Relaxed structures from a DFT study of these cases:
- N on O's site with added H near the interface of amorphous SiO2 on amorphous InGaZnO4 (model 2)
- N on O's site near the interface of amorphous SiO2 on amorphous InGaZnO4 (model 2)

They can include metastable forms and reference structures, such as a clean host or a free molecule. Learned potentials proposed many of the starting structures, and made any amorphous part.

A periodic cell (Ga20HIn20NO149Si35Zn20), relaxed in r2SCAN:
246
Lattice="11 0 0 0 11 0 0 0 26.7144" pbc="T T T"
O 7.019 1.399 0.004
O 1.362 6.988 0.016
Si 6.755 8.497 0.007
In 0.059 9.021 0.018
In 8.34 5.82 0.133
Zn 8.96 1.02 0.221
O 3.387 9.063 0.154
Zn 10.556 3.401 0.533
O 7.226 3.944 0.478
O 6.757 7.071 0.804
O 9.825 10.477 1.032
O 9.837 7.636 1.14
Ga 2.511 10.549 1.107
O 6.856 9.635 1.192
Zn 2.739 7.608 1.34
Zn 6.071 0.629 1.523
Zn 2.236 2.625 1.649
Zn 0.056 6.164 1.63
O 9.472 2.316 1.747
O 4.011 6.249 1.746
O 1.405 9.168 1.829
O 4.225 10.99 1.777
O 0.849 4.152 1.885
O 1.604 0.887 2.127
O 9.074 5.264 2.073
In 8.75 9.054 2.271
Zn 10.558 0.734 2.435
In 7.838 3.388 2.57
In 5.792 6.652 2.631
O 1.419 6.75 2.926
H 6.514 9.76 2.912
O 3.334 3.316 3.008
N 6.496 1.815 3.109
In 2.892 5.299 3.288
Ga 4.328 10.218 3.437
O 7.544 7.639 3.475
O 8.818 10.694 3.574
O 6.801 5.072 3.661
Ga 1.471 8.486 3.656
O 3.401 8.682 3.723
In 0.093 3.625 3.769
Ga 8.646 5.97 3.803
O 6.168 10.015 3.793
Zn 4.796 2.395 3.873
O 0.112 1.633 4.199
Zn 1.864 0.84 4.288
Ga 7.334 0.735 4.416
O 9.197 4.085 4.411
O 3.793 0.593 4.506
O 4.473 6.273 4.454
O 9.977 6.872 4.646
O 0.831 9.974 4.61
Zn 10.041 0.033 5.127
O 1.538 4.632 5.08
Zn 6.945 8.544 5.206
Ga 5.762 5.101 5.318
O 4.558 3.62 5.504
Ga 3.679 7.717 5.482
O 8.642 1.35 5.621
O 1.747 7.748 5.559
O 5.023 8.982 5.974
Ga 2.775 3.584 6.1
O 6.197 0.905 6.184
In 0.211 6.31 6.182
O 6.623 6.698 6.173
O 8.293 9.557 6.152
O 2.317 1.786 6.258
In 9.058 3.236 6.412
O 7.042 4.183 6.411
In 4.311 0.032 6.497
Ga 1.055 9.459 6.466
O 10.957 10.959 6.92
O 3.928 6.678 7.049
O 9.534 5.256 7.212
O 2.669 9.866 7.246
Zn 7.887 0.35 7.273
Zn 6.177 2.63 7.264
Ga 7.724 5.756 7.348
Ga 0.874 1.46 7.42
O 10.886 2.999 7.447
Zn 5.528 7.714 7.522
O 10.868 8.31 7.496
Ga 9.048 8.807 7.618
O 2.834 4.082 7.861
O 8.049 2.226 8.124
O 1.057 6.06 8.218
Ga 2.951 5.906 8.364
O 8.186 7.374 8.378
O 4.418 0.601 8.558
Zn 10.976 4.477 8.713
Zn 3.335 2.478 8.844
O 8.365 10.101 8.815
O 5.407 3.03 8.987
O 1.665 1.403 9.089
O 7.168 5.215 9.087
O 5.395 8.727 9.069
In 3.514 9.706 9.163
Ga 0.655 7.8 9.256
O 2.563 7.745 9.566
Ga 8.586 2.672 9.811
O 4.141 5.723 9.814
Ga 8.699 6.147 9.829
Ga 5.628 4.608 9.924
Zn 9.819 10.56 10.047
O 0.485 9.558 10.063
O 9.956 1.493 10.178
O 9.467 4.358 10.182
O 10.318 7.041 10.253
In 7.024 8.932 10.305
In 5.258 1.317 10.419
Ga 0.689 1.983 10.514
O 3.687 2.646 10.823
O 1.034 3.808 10.822
O 3.492 10.599 11.048
O 7.337 2.136 11.097
Ga 3.69 7.082 11.122
O 7.874 7.11 11.187
O 6.086 10.611 11.319
O 8.717 9.727 11.547
Ga 2.737 3.917 11.645
In 1.571 10.119 11.745
O 5.889 4.726 11.756
Zn 10.573 4.668 11.922
O 5.299 7.855 11.861
O 0.916 1.107 12.101
O 2.969 5.689 12.231
In 9.657 7.937 12.253
O 2.713 8.274 12.285
In 7.624 0.391 12.449
Zn 6.931 3.383 12.664
In 4.404 9.645 12.75
In 6.684 6.402 12.771
O 10.78 6.295 12.863
Zn 1.465 7.05 13.167
O 0.303 9.065 13.303
O 2.612 3.412 13.417
O 6.191 1.838 13.49
O 8.086 4.732 13.526
O 10.352 3.468 13.621
O 8.164 7.574 13.835
O 2.441 10.502 13.8
O 8.987 0.744 13.853
In 0.967 2.105 13.892
O 5.607 10.479 14.192
In 3.471 5.082 14.251
O 5.284 6.223 14.41
Si 1.137 9.861 14.483
Si 9.181 4.107 14.58
Si 5.621 0.995 14.762
O 0.171 0.079 15.001
Si 9.528 0 15.146
O 2.174 6.505 15.073
O 4.167 1.545 15.239
O 8.967 9.51 15.328
O 8.306 3.046 15.447
Si 8.167 8.12 15.356
O 4.028 8.245 15.6
O 1.655 2.492 15.736
O 9.856 5.039 15.75
Si 5.304 7.25 15.701
O 6.601 8.168 15.794
O 1.436 8.92 15.755
Si 2.525 7.771 16.041
O 6.608 1.157 16.055
Si 3.182 2.435 16.138
O 3.896 4.007 16.152
O 9.197 0.801 16.503
Si 7.991 1.872 16.505
O 8.861 7.255 16.513
O 5.108 6.243 16.957
Si 9.403 5.855 17.08
Si 4.665 4.766 17.428
O 2.561 7.514 17.621
O 3.196 1.993 17.679
O 5.929 3.91 17.867
O 8.251 5.08 17.912
O 7.976 2.436 18.018
O 10.563 6.198 18.158
O 0.78 0.815 18.391
Si 7.41 3.852 18.528
O 3.652 4.86 18.657
Si 2.041 1.808 18.788
Si 2.585 7.947 19.18
O 9.885 9.808 19.235
O 1.413 3.217 19.271
O 2.999 9.488 19.416
Si 10.878 0.084 19.541
Si 10.864 6.586 19.71
O 1.136 7.574 19.765
O 2.911 1.114 19.971
O 3.654 7.08 20.008
O 7.379 3.905 20.139
Si 3.815 5.49 20.151
O 9.949 1.185 20.309
O 9.701 7.466 20.44
O 0.142 5.191 20.506
Si 2.578 10.627 20.504
Si 9.302 9.034 20.588
O 0.98 10.537 20.611
Si 1.274 4.033 20.663
O 5.279 5.297 20.734
O 2.673 4.775 21.035
O 7.713 9.085 20.959
Si 6.487 4.461 21.379
Si 9.378 0.649 21.739
O 7.752 0.592 21.796
O 0.985 2.929 21.806
O 9.829 10.045 21.802
O 3.231 10.476 21.942
O 5.809 3.234 22.186
Si 7.259 10.07 22.204
O 7.332 5.438 22.32
O 5.679 9.848 22.344
O 9.994 1.581 22.9
Si 4.411 10.579 23.018
Si 0.418 2.31 23.176
O 4.9 1.07 23.391
O 8.635 7.529 23.405
O 9.645 5.185 23.456
Si 5.301 2.615 23.571
Si 8.219 5.968 23.566
O 7.909 9.914 23.694
O 1.341 1.242 23.997
O 3.93 3.312 24.157
O 0.376 3.502 24.25
O 3.83 9.861 24.334
O 1.031 5.989 24.362
Si 8.827 8.784 24.418
Si 10.787 4.961 24.545
O 6.473 2.885 24.668
O 10.338 9.128 24.81
O 3.305 7.302 24.932
O 7.529 5.732 24.976
Si 3.994 8.698 25.432
Si 2.155 6.299 25.485
Si 1.164 1.24 25.622
O 5.586 8.552 25.637
Si 3.49 3.433 25.705
O 8.125 8.494 25.873
O 2.843 4.885 25.969
O 10.722 1.754 26.146
O 10.233 4.963 26.097
O 2.339 2.334 26.232
O 1.509 10.789 26.234
Si 6.413 2.87 26.294
O 4.788 3.044 26.628

A periodic cell (Ga20HIn20NO149Si35Zn20), relaxed in r2SCAN:
246
Lattice="11 0 0 0 11 0 0 0 26.7144" pbc="T T T"
In 8.422 5.909 0.147
In 0.033 8.961 0.074
O 3.469 9.03 0.148
Zn 9.38 1.072 0.217
O 7.332 3.895 0.446
Zn 10.693 3.583 0.627
O 6.707 7.057 0.806
O 6.841 9.683 0.937
O 9.811 10.439 1.012
Ga 2.572 10.515 1.133
Zn 2.68 7.536 1.251
O 9.711 7.688 1.25
Zn 6.131 0.47 1.647
O 9.572 2.339 1.725
Zn 2.3 2.545 1.728
O 3.968 6.205 1.701
O 1.442 9.162 1.825
O 4.25 10.958 1.834
O 0.98 4.082 2.039
O 9.049 5.244 2.095
O 1.606 0.836 2.17
In 8.49 9.143 2.273
Zn 10.701 6.477 2.381
Zn 10.572 0.66 2.539
In 7.88 3.338 2.554
In 5.718 6.643 2.631
O 1.488 6.808 2.925
O 3.472 3.284 2.989
N 6.557 1.79 3.074
In 2.841 5.221 3.209
O 7.503 7.575 3.486
Ga 4.534 10.187 3.504
O 8.966 10.724 3.535
O 6.737 5.02 3.646
Ga 1.616 8.552 3.649
O 3.516 8.676 3.737
In 0.075 3.571 3.842
O 6.347 10.079 3.814
Zn 4.865 2.342 3.908
Ga 8.484 5.888 3.851
Zn 1.915 0.802 4.291
O 0.145 1.596 4.294
Ga 7.349 0.638 4.371
O 9.13 3.989 4.392
O 4.43 6.213 4.437
O 10.083 6.631 4.411
O 3.841 0.569 4.513
O 0.901 9.97 4.632
O 1.55 4.606 5.093
Zn 6.891 8.623 5.153
Zn 10.041 10.996 5.196
Ga 5.726 5.081 5.328
O 4.578 3.57 5.55
Ga 3.705 7.671 5.482
O 8.599 1.282 5.629
O 1.774 7.731 5.559
O 5.016 8.964 5.998
Ga 2.791 3.559 6.115
In 0.248 6.287 6.136
O 6.635 6.683 6.136
O 8.346 9.514 6.101
O 6.16 0.921 6.264
O 2.349 1.755 6.292
In 9.015 3.182 6.406
O 7.035 4.176 6.414
In 4.29 0.04 6.522
Ga 1.082 9.437 6.478
O 3.963 6.628 7.05
O 10.972 10.923 6.955
O 9.544 5.261 7.111
Zn 7.823 0.333 7.28
Zn 6.133 2.64 7.271
Ga 7.727 5.746 7.327
O 2.678 9.846 7.276
Ga 0.874 1.445 7.418
O 10.869 2.978 7.41
Zn 5.555 7.697 7.511
O 10.869 8.271 7.46
Ga 9.053 8.795 7.599
O 2.823 4.062 7.876
O 8.037 2.224 8.13
O 1.06 6.044 8.201
Ga 2.958 5.889 8.368
O 8.201 7.353 8.354
O 4.399 0.59 8.6
Zn 10.959 4.47 8.656
O 8.354 10.086 8.79
Zn 3.324 2.457 8.863
O 5.399 3.03 9.009
O 1.641 1.404 9.098
O 7.173 5.211 9.075
O 5.405 8.698 9.07
Ga 0.655 7.779 9.24
In 3.531 9.682 9.181
O 2.561 7.722 9.563
Ga 8.582 2.672 9.807
O 4.139 5.711 9.826
Ga 8.694 6.148 9.822
Ga 5.635 4.612 9.925
O 0.479 9.54 10.045
Zn 9.82 10.554 10.012
O 9.478 4.358 10.147
O 9.942 1.485 10.184
O 10.317 7.033 10.246
In 7.019 8.938 10.311
In 5.259 1.318 10.434
Ga 0.675 1.979 10.526
O 3.671 2.617 10.843
O 1.032 3.794 10.846
O 7.34 2.143 11.103
Ga 3.681 7.068 11.131
O 3.487 10.571 11.066
O 7.869 7.112 11.179
O 6.088 10.611 11.329
O 8.721 9.731 11.528
Ga 2.735 3.9 11.656
In 1.558 10.104 11.735
O 5.892 4.726 11.757
Zn 10.577 4.673 11.906
O 5.286 7.85 11.873
O 0.903 1.09 12.106
O 2.963 5.674 12.239
In 9.655 7.94 12.241
O 2.694 8.255 12.289
In 7.639 0.398 12.437
Zn 6.924 3.382 12.673
In 6.681 6.404 12.768
In 4.388 9.633 12.771
O 10.764 6.293 12.862
Zn 1.455 7.032 13.168
O 0.286 9.069 13.295
O 2.614 3.399 13.432
O 6.186 1.829 13.489
O 8.084 4.739 13.52
O 10.349 3.473 13.617
O 8.992 0.76 13.849
O 8.157 7.588 13.825
O 2.435 10.489 13.8
In 0.957 2.102 13.889
O 5.596 10.47 14.207
In 3.47 5.074 14.254
O 5.283 6.213 14.41
Si 1.126 9.856 14.477
Si 9.18 4.113 14.573
Si 5.617 0.989 14.763
O 0.166 0.073 15.005
Si 9.523 0.011 15.144
O 2.168 6.492 15.078
O 4.163 1.539 15.243
Si 8.161 8.13 15.347
O 8.939 9.531 15.323
O 8.296 3.056 15.437
O 4.022 8.236 15.59
O 1.642 2.475 15.739
O 9.852 5.042 15.747
Si 5.299 7.241 15.698
O 1.423 8.907 15.744
O 6.598 8.155 15.799
Si 2.517 7.766 16.034
O 6.605 1.163 16.055
Si 3.17 2.423 16.138
O 3.883 3.997 16.155
O 9.196 0.817 16.5
Si 7.986 1.884 16.499
O 8.883 7.276 16.496
O 5.1 6.236 16.954
Si 9.389 5.865 17.068
Si 4.644 4.764 17.427
O 2.554 7.527 17.617
O 3.18 1.978 17.68
O 5.897 3.902 17.89
O 8.203 5.107 17.869
O 7.973 2.458 18.011
O 10.53 6.184 18.172
O 0.749 0.828 18.416
Si 7.395 3.872 18.514
O 3.618 4.883 18.643
Si 2.023 1.816 18.79
Si 2.557 7.966 19.172
O 1.409 3.238 19.251
O 9.859 9.824 19.274
O 2.979 9.506 19.413
Si 10.859 0.096 19.571
Si 10.845 6.593 19.715
O 1.1 7.604 19.743
O 2.887 1.126 19.982
O 3.612 7.099 20.016
O 7.392 3.947 20.127
Si 3.799 5.511 20.134
O 9.943 1.183 20.373
O 0.155 5.206 20.517
O 9.68 7.468 20.453
Si 2.562 10.637 20.509
Si 9.295 9.036 20.624
O 0.966 10.538 20.63
Si 1.281 4.04 20.653
O 5.284 5.345 20.674
O 2.686 4.771 21.034
O 7.706 9.108 21.001
Si 6.471 4.502 21.342
Si 9.423 0.638 21.818
O 1.002 2.905 21.769
O 7.798 0.605 21.923
O 9.836 10.023 21.856
O 3.215 10.478 21.949
O 5.76 3.272 22.121
O 7.274 5.463 22.333
Si 7.263 10.08 22.255
O 5.675 9.935 22.361
O 10.085 1.552 22.971
Si 4.389 10.644 23.02
Si 0.502 2.326 23.182
O 4.835 1.155 23.379
O 9.576 5.044 23.432
O 8.72 7.453 23.406
Si 5.232 2.703 23.515
Si 8.206 5.915 23.578
O 7.871 9.83 23.752
O 1.469 1.297 24.003
O 3.899 3.444 24.112
O 0.496 3.57 24.195
O 0.9 6.104 24.247
Si 8.852 8.713 24.422
O 3.869 9.972 24.381
Si 10.766 4.963 24.498
O 6.427 2.929 24.612
O 3.227 7.408 24.764
O 10.318 9.158 24.856
O 7.532 5.684 25.001
Si 2.042 6.455 25.339
Si 3.991 8.714 25.383
O 5.584 8.443 25.497
Si 1.317 1.309 25.632
Si 3.448 3.627 25.657
O 8.134 8.288 25.838
H 6.605 0.849 25.86
O 2.708 5.034 25.857
O 10.896 1.916 26.125
O 10.239 4.971 26.052
O 2.457 2.419 26.24
Si 6.343 3.074 26.225
O 1.602 10.862 26.262
O 6.773 1.438 26.61
O 4.786 3.409 26.576
O 1.314 7.185 26.579
Si 6.721 8.42 26.621

A periodic cell (Ga20HIn20NO149Si35Zn20), relaxed in r2SCAN:
246
Lattice="11 0 0 0 11 0 0 0 26.7144" pbc="T T T"
O 7.082 1.444 0.041
In 0.021 8.965 0.017
In 8.409 5.858 0.107
Zn 9.044 1.089 0.168
O 3.528 9.039 0.193
O 7.266 3.977 0.461
Zn 10.662 3.503 0.572
O 6.729 7.032 0.76
O 9.776 10.471 0.943
O 6.819 9.618 0.99
Ga 2.539 10.464 1.08
O 9.745 7.673 1.204
Zn 2.713 7.519 1.273
Zn 6.213 0.453 1.535
Zn 2.262 2.569 1.62
O 4.232 0.127 1.722
O 3.982 6.139 1.68
O 9.605 2.356 1.796
O 1.404 9.147 1.804
O 0.987 4.087 1.988
O 1.641 0.821 2.119
O 9.086 5.232 2.074
In 8.546 9.125 2.212
H 3.977 0.867 2.29
Zn 10.748 6.441 2.292
Zn 10.59 0.648 2.399
In 7.85 3.338 2.483
In 5.742 6.599 2.569
O 1.509 6.777 2.918
O 3.445 3.167 2.98
N 6.559 1.766 3.054
In 2.835 5.141 3.156
O 7.541 7.536 3.423
O 9.06 10.696 3.505
O 6.75 5.004 3.631
Ga 1.611 8.533 3.615
O 3.519 8.606 3.6
In 0.024 3.521 3.745
Ga 8.527 5.862 3.809
O 6.486 10.048 3.827
Zn 4.929 2.361 3.942
Ga 4.694 9.927 4.07
Ga 7.489 0.619 4.222
Zn 1.93 0.749 4.171
O 0.186 1.571 4.263
O 9.126 3.991 4.396
O 4.422 6.149 4.409
O 10.095 6.649 4.39
O 3.857 0.519 4.468
O 0.954 9.959 4.622
O 1.534 4.58 5.047
Zn 7.082 8.532 5.103
Zn 10.094 0.058 5.175
Ga 5.741 5.073 5.301
Ga 3.663 7.568 5.423
O 4.567 3.57 5.524
O 1.771 7.718 5.546
O 8.553 1.269 5.616
O 4.942 8.967 5.765
Ga 2.781 3.601 6.093
In 0.243 6.266 6.099
O 6.643 6.732 6.113
O 8.368 9.529 6.115
O 2.381 1.779 6.327
O 6.048 0.978 6.41
In 8.993 3.191 6.387
O 7.015 4.218 6.432
Ga 1.114 9.45 6.467
In 4.091 0.374 6.622
O 0.002 10.948 6.931
O 9.53 5.28 7.105
O 3.979 6.682 7.053
Zn 7.734 0.322 7.248
Ga 7.722 5.793 7.327
O 2.706 9.889 7.27
Ga 0.857 1.48 7.429
Zn 6.15 2.693 7.355
O 10.871 3.015 7.359
Zn 5.553 7.808 7.411
O 10.897 8.309 7.464
Ga 9.089 8.838 7.616
O 2.851 4.113 7.85
O 8.048 2.258 8.125
O 1.055 6.064 8.183
O 8.222 7.391 8.349
Ga 2.956 5.938 8.364
Zn 10.913 4.508 8.623
O 4.303 0.68 8.707
O 8.355 10.127 8.783
Zn 3.287 2.559 8.934
O 5.436 8.807 8.967
O 1.605 1.483 9.108
O 5.389 3.084 9.071
O 7.159 5.268 9.075
Ga 0.65 7.811 9.237
In 3.538 9.714 9.193
O 2.555 7.755 9.552
Ga 8.568 2.703 9.811
O 4.121 5.753 9.833
Ga 8.69 6.189 9.823
Ga 5.632 4.68 9.946
O 0.471 9.575 10.049
Zn 9.812 10.59 10.02
O 9.467 4.391 10.136
O 9.924 1.517 10.201
O 10.317 7.064 10.25
In 7.01 8.977 10.284
In 5.237 1.374 10.493
Ga 0.649 2.015 10.558
O 3.637 2.652 10.896
O 1.011 3.825 10.882
O 7.333 2.181 11.117
Ga 3.65 7.088 11.146
O 3.469 10.576 11.092
O 7.854 7.153 11.174
O 6.08 10.64 11.315
O 8.712 9.76 11.524
Ga 2.699 3.931 11.707
O 5.886 4.768 11.775
O 5.266 7.885 11.84
In 1.539 10.125 11.753
Zn 10.552 4.705 11.915
O 0.891 1.113 12.128
In 9.637 7.973 12.248
O 2.953 5.7 12.267
O 2.667 8.267 12.3
In 7.625 0.419 12.437
Zn 6.917 3.416 12.689
In 6.665 6.45 12.772
In 4.365 9.645 12.786
O 10.737 6.322 12.873
Zn 1.428 7.055 13.199
O 0.274 9.085 13.316
O 6.16 1.852 13.477
O 2.581 3.436 13.477
O 8.072 4.774 13.529
O 10.326 3.489 13.616
O 8.131 7.627 13.829
O 2.426 10.496 13.816
O 8.976 0.762 13.852
In 0.93 2.124 13.917
O 5.589 10.491 14.199
In 3.457 5.106 14.287
O 5.265 6.259 14.414
Si 1.115 9.873 14.498
Si 9.163 4.134 14.578
Si 5.599 1.011 14.757
O 0.153 0.094 15.01
O 2.15 6.523 15.097
Si 9.51 0.022 15.151
O 4.145 1.558 15.237
O 8.939 9.539 15.344
O 8.274 3.071 15.429
Si 8.146 8.146 15.361
O 4.005 8.266 15.615
Si 5.282 7.27 15.717
O 1.625 2.478 15.765
O 9.848 5.046 15.754
O 6.584 8.181 15.819
O 1.407 8.932 15.772
O 6.59 1.179 16.044
Si 3.157 2.433 16.149
Si 2.502 7.791 16.064
O 3.868 4.01 16.167
O 9.182 0.836 16.497
Si 7.971 1.899 16.494
O 8.862 7.271 16.495
O 5.075 6.251 16.959
Si 9.39 5.871 17.077
Si 4.636 4.774 17.44
O 2.545 7.533 17.641
O 3.184 1.979 17.686
O 5.906 3.924 17.871
O 8.219 5.109 17.895
O 7.963 2.464 18.006
O 10.546 6.202 18.159
O 0.761 0.807 18.409
Si 7.392 3.875 18.52
O 3.623 4.868 18.665
Si 2.027 1.799 18.796
Si 2.565 7.949 19.206
O 9.871 9.802 19.25
O 1.403 3.214 19.263
O 2.983 9.487 19.448
Si 10.86 0.079 19.561
Si 10.844 6.579 19.717
O 1.114 7.57 19.781
O 2.895 1.111 19.983
O 3.632 7.077 20.03
O 7.374 3.921 20.128
Si 3.792 5.486 20.165
O 9.927 1.171 20.336
O 9.673 7.455 20.436
O 0.124 5.178 20.502
Si 2.56 10.63 20.53
Si 9.281 9.022 20.598
O 0.962 10.538 20.634
Si 1.256 4.02 20.662
O 5.26 5.286 20.731
O 2.652 4.765 21.044
O 7.69 9.086 20.962
Si 6.483 4.467 21.371
O 7.753 0.581 21.85
Si 9.378 0.628 21.774
O 0.973 2.897 21.788
O 9.816 10.02 21.82
O 3.206 10.484 21.972
O 5.83 3.237 22.187
Si 7.239 10.056 22.22
O 7.327 5.456 22.295
O 5.655 9.868 22.353
O 10.019 1.546 22.933
Si 4.396 10.607 23.036
Si 0.444 2.288 23.179
O 4.88 1.102 23.385
O 9.643 5.1 23.411
O 8.719 7.48 23.355
Si 8.246 5.934 23.537
Si 5.312 2.636 23.577
O 7.882 9.841 23.704
O 1.381 1.235 24.003
O 3.957 3.365 24.154
O 0.431 3.497 24.233
O 1.002 6.003 24.293
Si 8.856 8.729 24.381
O 3.838 9.92 24.379
Si 10.793 4.938 24.507
O 6.491 2.868 24.673
O 10.341 9.131 24.796
O 3.284 7.344 24.851
O 7.568 5.708 24.952
Si 2.118 6.357 25.411
Si 4.013 8.694 25.405
O 5.605 8.45 25.489
Si 1.223 1.248 25.631
Si 3.51 3.501 25.7
O 8.154 8.335 25.816
O 2.806 4.938 25.926
O 10.245 4.948 26.053
O 10.805 1.805 26.18
O 2.396 2.354 26.231
O 1.555 10.786 26.228
Si 6.437 2.89 26.301
O 4.816 3.129 26.623
O 1.355 7.123 26.614
Si 6.745 8.416 26.604

A periodic cell (Ga20HIn20NO149Si35Zn20), relaxed in r2SCAN:
246
Lattice="11 0 0 0 11 0 0 0 26.7144" pbc="T T T"
In 0.081 8.992 0.006
In 8.422 5.89 0.091
O 3.504 9.036 0.148
Zn 9.032 1.083 0.151
O 7.29 3.995 0.416
Zn 10.645 3.494 0.567
O 6.763 7.074 0.781
O 9.796 10.47 0.915
O 6.844 9.655 0.974
Ga 2.606 10.519 1.11
O 9.805 7.661 1.176
Zn 2.712 7.551 1.251
Zn 6.093 0.535 1.374
Zn 2.262 2.608 1.628
O 4.01 6.227 1.71
O 9.56 2.338 1.764
O 1.458 9.188 1.818
O 4.274 10.997 1.823
O 0.927 4.136 1.977
O 1.638 0.868 2.139
O 9.049 5.272 2.076
In 8.58 9.083 2.152
Zn 10.628 0.669 2.344
Zn 10.789 6.393 2.26
In 7.847 3.4 2.459
In 5.763 6.691 2.604
O 3.425 3.3 2.924
O 1.527 6.826 2.921
N 6.546 1.806 2.966
In 2.877 5.248 3.22
O 7.543 7.618 3.473
Ga 4.584 10.248 3.495
O 9.101 10.652 3.458
O 6.746 5.06 3.643
Ga 1.631 8.577 3.632
O 3.534 8.75 3.748
Zn 4.857 2.383 3.772
In 0.037 3.567 3.759
Ga 8.517 5.92 3.816
O 6.373 10.124 3.894
Ga 7.561 0.589 3.963
Zn 1.922 0.811 4.201
O 0.146 1.606 4.267
O 9.113 4.001 4.373
O 4.439 6.279 4.437
O 10.125 6.625 4.376
O 3.869 0.625 4.514
O 0.927 10 4.629
Zn 10.07 0.101 5.144
O 1.544 4.584 5.065
Zn 6.889 8.652 5.158
Ga 5.712 5.114 5.301
O 4.554 3.605 5.434
O 8.406 1.271 5.526
Ga 3.702 7.726 5.484
O 1.766 7.753 5.551
H 6.226 1.347 5.714
O 4.965 9.053 6.05
Ga 2.802 3.557 6.081
In 0.267 6.263 6.091
O 6.622 6.726 6.136
O 8.299 9.548 6.159
O 2.36 1.741 6.324
In 8.98 3.185 6.335
O 6.996 4.201 6.432
Ga 1.021 9.439 6.462
In 4.069 0.109 6.56
O 5.981 1.078 6.609
O 10.903 10.955 6.924
O 9.513 5.272 7.092
O 3.948 6.67 7.056
Zn 7.88 0.318 7.257
O 10.837 2.991 7.336
Ga 7.709 5.781 7.326
O 2.568 9.853 7.343
Ga 0.835 1.458 7.41
Zn 6.202 2.835 7.548
Zn 5.536 7.749 7.51
O 10.844 8.28 7.471
Ga 9.035 8.795 7.627
O 2.89 4.066 7.843
O 8.072 2.224 8.115
O 1.049 6.029 8.173
Ga 2.952 5.893 8.359
O 8.173 7.357 8.377
Zn 10.874 4.491 8.593
O 4.31 0.59 8.652
O 8.347 10.091 8.819
Zn 3.277 2.472 8.891
O 1.582 1.439 9.088
O 7.137 5.205 9.079
O 5.382 8.691 9.109
O 5.36 3.029 9.2
Ga 0.637 7.776 9.239
In 3.503 9.659 9.212
O 2.534 7.708 9.573
Ga 8.582 2.66 9.826
O 4.107 5.714 9.848
Ga 8.668 6.147 9.835
Ga 5.621 4.66 10.007
Zn 9.82 10.547 10.036
O 9.459 4.359 10.129
O 0.478 9.537 10.065
O 9.937 1.477 10.196
O 10.295 7.034 10.242
In 7.004 8.943 10.335
In 5.128 1.268 10.539
Ga 0.665 1.988 10.556
O 3.528 2.555 10.889
O 0.997 3.801 10.885
O 7.35 2.156 11.128
O 3.486 10.562 11.107
Ga 3.654 7.064 11.154
O 7.845 7.104 11.196
O 6.083 10.606 11.363
O 8.714 9.726 11.544
Ga 2.69 3.909 11.698
O 5.854 4.736 11.829
In 1.542 10.104 11.766
Zn 10.55 4.678 11.915
O 5.26 7.84 11.906
O 0.882 1.085 12.131
O 2.941 5.678 12.267
In 9.638 7.941 12.257
O 2.667 8.254 12.3
In 7.647 0.416 12.433
Zn 6.925 3.379 12.695
In 6.671 6.415 12.811
In 4.363 9.605 12.827
O 10.742 6.297 12.868
Zn 1.431 7.032 13.201
O 0.274 9.059 13.327
O 6.159 1.816 13.481
O 2.593 3.411 13.472
O 8.081 4.748 13.523
O 10.336 3.472 13.623
O 8.143 7.599 13.847
O 2.425 10.475 13.825
O 8.991 0.76 13.854
In 0.94 2.104 13.916
O 5.568 10.464 14.242
In 3.465 5.082 14.282
O 5.276 6.219 14.447
Si 1.113 9.851 14.508
Si 9.171 4.117 14.581
Si 5.598 0.99 14.772
O 0.157 0.074 15.022
O 2.155 6.502 15.092
Si 9.513 0.015 15.156
O 4.148 1.555 15.245
O 8.927 9.537 15.341
O 8.276 3.06 15.431
Si 8.154 8.135 15.372
O 4.011 8.241 15.611
Si 5.289 7.247 15.735
O 1.627 2.471 15.764
O 9.847 5.041 15.752
O 6.593 8.155 15.832
O 1.412 8.91 15.779
O 6.594 1.17 16.054
Si 2.507 7.767 16.062
Si 3.158 2.43 16.153
O 3.865 4.007 16.174
O 9.187 0.829 16.503
Si 7.974 1.891 16.501
O 8.89 7.277 16.507
O 5.08 6.244 16.988
Si 9.392 5.863 17.078
Si 4.633 4.764 17.451
O 2.553 7.511 17.639
O 3.186 1.982 17.691
O 5.898 3.905 17.881
O 8.201 5.11 17.873
O 7.969 2.462 18.009
O 10.544 6.17 18.171
O 0.765 0.811 18.408
Si 7.391 3.873 18.516
O 3.617 4.864 18.673
Si 2.029 1.803 18.801
Si 2.562 7.948 19.197
O 9.874 9.803 19.247
O 1.408 3.217 19.273
O 2.985 9.488 19.427
Si 10.867 0.077 19.559
Si 10.848 6.574 19.72
O 1.105 7.582 19.763
O 2.899 1.111 19.984
O 3.617 7.08 20.038
O 7.388 3.933 20.123
Si 3.797 5.491 20.167
O 9.941 1.172 20.339
O 9.674 7.452 20.434
O 0.147 5.186 20.52
Si 2.567 10.625 20.519
Si 9.289 9.022 20.596
O 0.97 10.53 20.626
Si 1.274 4.022 20.674
O 5.281 5.32 20.704
O 7.699 9.091 20.96
O 2.675 4.757 21.058
Si 6.488 4.488 21.356
O 7.77 0.587 21.849
Si 9.394 0.628 21.775
O 0.989 2.896 21.796
O 9.827 10.018 21.817
O 3.218 10.473 21.957
O 5.802 3.26 22.149
Si 7.255 10.063 22.219
O 7.331 5.467 22.291
O 5.671 9.883 22.345
O 10.038 1.539 22.938
Si 4.407 10.619 23.02
Si 0.458 2.288 23.187
O 4.878 1.121 23.359
O 9.641 5.098 23.411
O 8.745 7.488 23.351
Si 5.297 2.659 23.543
Si 8.254 5.947 23.53
O 7.897 9.845 23.702
O 1.399 1.241 24.014
O 3.942 3.377 24.136
O 0.435 3.499 24.236
O 1.005 6.005 24.282
Si 8.878 8.739 24.378
O 3.858 9.934 24.365
Si 10.795 4.941 24.505
O 6.489 2.917 24.619
O 3.291 7.351 24.807
O 10.362 9.145 24.793
O 7.565 5.736 24.944
Si 2.129 6.372 25.388
Si 4.021 8.696 25.38
O 5.614 8.452 25.484
Si 1.241 1.266 25.642
Si 3.515 3.522 25.688
O 8.169 8.346 25.812
O 2.826 4.964 25.92
O 10.246 4.955 26.05
O 10.813 1.806 26.179
O 2.403 2.385 26.236
Si 6.451 2.929 26.246
O 1.593 10.82 26.26
O 4.834 3.149 26.592
O 1.367 7.138 26.592
Si 6.756 8.442 26.596
O 7.074 1.462 26.672
